- antipolar orthorhombic Pbca ZrO2 with 3.12% uncompensated O vacancies on the O sites, clamped to the polar phase's (111) plane at -2% biaxial strain, in its own lowest orientation, Zr32O62 cell: r2SCAN+rVV10 Bader charge of Zr (average) 2.61 e, Bader charge of O (average) -1.35 e
- polar orthorhombic (Pca21) ZrO2, clamped to the polar phase's (101) plane at +3% biaxial strain, in its own lowest orientation: r2SCAN+rVV10 Bader charge of Zr (average) 2.69 e, Bader charge of O (average) -1.35 e